Simulation summary

Crystal & Symmetry & Theory & Theoretical band gap Eg [eV] \\
\hline
Al4NPAs2 & R3m & LAK & 0.36 \\